Y₂TaBiO₈ (I-4m2, No. 119) / r2SCAN+rVV10 (remark: doubtful: it includes the strain energy of another functional's geometry) / energy of mixing from YBiO4 and YTaO4 in the I41/amd structure: 9.377 meV/atom